substitutional W at the Si site 5.0 Å below the Ni/Si-terminated NiSi(010) surface, axes b < a < c by rev-vdW-DF2 (remark: this method missed its lab check on pure metals) => W-for-Si substitution energy vs. solid tungsten and silicon 3.24 eV
NH3 on low-cristobalite SiO2(101) with OSiMe3 and OH densities of 2.4 and 2.4 per nm², respectively, coverage 0.61 per nm², intact by RPA+rSE@PBEsol//r²SCAN+rVV10 (remark: not checked against measurements; one of several forms of this termination) => Ead (negative values indicate attraction to the surface) -0.71 eV
gas-phase dissociative electron attachment e⁻ + Ru(EtCp)Et(CO) → Ru(EtCp)(CO)⁻ + C2H5 by PBE0-D3(BJ)//ωB97X-D3(BJ) (remark: not checked against measurements) => thermochemical threshold at 0 K 1.73 eV
a-Si3N4 with an areal density of 4.3 per nm² for NH2 and 4.3 per nm² for NH, reaction Si(nBu)(OH)3 → C4H11O3Si* + H* (by O-H scission, opening one of the surface's Si-N bonds; Si(nBu)(OH)3 = butyltrihydroxysilane), 1.16 nm² cell by r²SCAN+rVV10 (remark: crowded by its periodic images; one patch of a glass that a learned potential made; the slab has a lower form) => H–N separation at the saddle point for the bond that forms 1.02 Å, O–Si separation at the saddle point for the bond that forms 2.43 Å, dTS(O–H) of the bond cleaved in the reaction 2.13 Å, dTS(N–Si) of the bond cleaved in the reaction 1.90 Å, TS imaginary frequency (lower bound) 131 cm^-1, zero-point energy difference between the transition state and the separated reactants 0.10 eV
Si(111) with adsorbed H covering the rest of the surface, band of the Si-Si stretch of SiH bonded to two Cl and Si (mixed with the motion of the slab's own bonds; symmetric Si-Cl stretch of Cl bonded to Si; one mode per cell) at the reacting site after the step SiH2Cl2(g) → SiHCl2* + H* (at two neighbouring top atoms (bare Si and bare Si)), 1.2 nm² cell by PBEsol (remark: the product may have lower forms; less sure, as it couples to atoms that were held) => wave number (harmonic) 419 cm^-1
clean Si(001) 2×1 surface terminated by two atomic layers of Ge, reaction AsH3(g) → AsH2* + H* (dissociative adsorption) at the two atoms of one dimer (bare Ge and bare Ge), 2.36 nm² cell by r²SCAN+rVV10 => r(As-Ge), bond formed, in the product geometry 2.44 Å, r(H-Ge), bond formed, in the product geometry 1.54 Å
vapor-phase ligand metathesis of TiBr4 with Al(C2H5)3 giving Ti(C2H5)Br3 and Al(C2H5)2Br by ωB97X-D3(BJ) => relative entropy ΔS of the singlet TS in step 1 of 2 at 298 K and 1 bar (separated reactants as zero) -193.0 J/(mol K), zero-point vibrational energy (ZPVE) of the transition state relative to the separated reactants for singlet step 1 of 2 5.4 kJ mol⁻¹
F occupying the oxygen site in amorphous 1:1:2 In-Ga-Zn oxide, at an O site originally bonded to Zn at 1.88 Å, Zn at 1.88 Å, In at 2.08 Å, Fermi level at the conduction band minimum, against ½F2 and ½O2 by DD-PBE0 (remark: a learned potential made the glass; not checked against measurements; one site in one model; may include the glass's own relaxation) => formation energy in charge state +1 -0.62 eV
single Ru adatom at the triangular-microfacet B-type step edge of Ru(0001), Sn-substituted at every third edge site by transition-state theory on RPBE with PBEsol's prefactor (remark: the same calculation in r2SCAN+rVV10 missed its lab check on barriers; functionals disagree on its spin; the added element's arrangement is assumed) => hopping rate per path for step descent at 25 °C 6.1 s⁻¹, hopping rate per path for step descent at 100 °C 1300 s⁻¹, hopping rate per path for step descent at 250 °C 630000 s⁻¹, hopping rate per path for step descent at 400 °C 1.9e+07 s⁻¹
Σ25 (534)[11-2] symmetric tilt grain boundary in bcc Nb by r2SCAN (remark: may depend on the cell's size) => shortest Nb–Nb interatomic distance 2.52 Å
gas-phase reaction Ta(CF3)F4 → Ta(CF3)F3 + F by r²SCAN-D4//PBE0-D3(BJ) => BDE_298 585.0 kJ mol⁻¹
clean Mo(110), reaction MoO2(acac)2 → C10H13MoO6* + H* (by C-H scission; MoO2(acac)2 = bis(acetylacetonato)dioxomolybdenum) at a full inhibitor layer of butanethiol (bound by BuSH → C4H9S* + ½ H2; 5.9 per nm²), 1.54 nm² cell, gas at 10 Pa by transition-state theory on optB88-vdW//r²SCAN+rVV10 (remark: not checked against measurements; from a constrained structure, not a true saddle; the inhibitors move aside, over an unknown barrier; with estimated vibrations) => Arrhenius activation energy for reaction from the adsorbed state (250 °C) 5.04 eV, log k (base 10, k in s⁻¹) for the surface reaction from the adsorbed state at 250 °C -39.1, decadic logarithm of the reaction probability per incident molecule at 250 °C -49.6
an isolated pair of neutral Sc and Y atoms, lowest electronic state found by scalar-relativistic r²SCAN => energy separation of the two lowest-lying electronic configurations found at an internuclear distance of 0.25 Å 0.03 eV, energy separation of the two lowest-lying electronic configurations found at an internuclear distance of 0.3 Å 0.41 eV, energy separation of the two lowest-lying electronic configurations found at an internuclear distance of 0.35 Å 0.40 eV, energy separation of the two lowest-lying electronic configurations found at an internuclear distance of 0.4 Å 0.30 eV, energy separation of the two lowest-lying electronic configurations found at an internuclear distance of 0.45 Å 0.40 eV, energy separation of the two lowest-lying electronic configurations found at an internuclear distance of 0.5 Å 0.80 eV
O-vacancy defect in an a-Ga-Zn-O film composition of Ga:Zn = 5:1 (atomic), 174-atom sample no. 6 by HSE06 (remark: a learned potential made the glass; not checked against measurements) => long-range migration barrier from the lowest-energy site, charge state +2 1.92 eV
Al/Ir-terminated IrAl(110) with adsorbed H2 by detailed balance with unit sticking on optB88-vdW//rev-vdW-DF2 (remark: the same calculation in rev-vdW-DF2 missed its lab check on binding energies) => log10 of the thermal desorption rate constant k_des in s⁻¹ at 200 °C 11.5, log10 of the thermal desorption rate constant k_des in s⁻¹ at 300 °C 11.5, log10 of the thermal desorption rate constant k_des in s⁻¹ at 400 °C 11.4
Ir self-adatom on Ir(111) with 25 at.% Ge in the outermost layer by RPBE (remark: not checked against measurements; the adatom is metastable, as it's lower once it enters or rearranges the surface; the adatom is partly embedded, or the surface buckles under it; the added element's arrangement is assumed) => lowest hopping diffusion barrier 0.470 eV, exchange diffusion barrier with a surface atom 0.185 eV